Simulation summary

Cd2MgS3 [Imm2] by DFT (LDA) → V/N 23.7 Å³/atom
aluminum orthoniobate [P21212] by DFT-r2SCAN → CBM effective mass 1.35 m_0
Cs2Li2ThO4 [C2/m] by MACE-MPA-0 (machine-learned potential) → formation enthalpy -2.39 eV per atom
InGaAs2O8 [Immm] by mBJ → calculated E_gap 2.50 eV
ScGeSbSe4 [R3m] by r2SCAN+rVV10 → lowest zone-center optical phonon frequency (negative if imaginary) 35.70 cm^-1
RbAgNa2SeS [Imm2] by MACE-MPA-0 (machine-learned potential) → lowest zone-center optical phonon frequency (negative if imaginary) -78.51 cm^-1
AgHg2InSe4 [I-42m] by DFT-r2SCAN (remark: without LO-TO splitting) → highest optical phonon frequency at Γ 200 cm^-1
ZrHf2Ru3 [P4/mmm] by PET-MAD-S 1.6 (machine-learned potential) → formation enthalpy -0.83 eV per atom